First-principles data

With HSE06, we obtain for a pair made of Sn on the Hf site and Sn on the Hf site (Sn_Hf–Sn_Hf) in baddeleyite-type HfO₂ (charge -1, spin 1/2, about C1 symmetry, nucleus: Hf with 7 O at 2.06 to 2.24 Å, 4.0 Å from the atom with the most spin) (remark: this charge is never the stable one; the isotropic part lacks core polarization) a Hf-177 isotropic HFCC of 9.07 MHz and a ¹⁷⁷Hf anisotropic hyperfine parameter b (A∥ = a + 2b) of 0.90 MHz.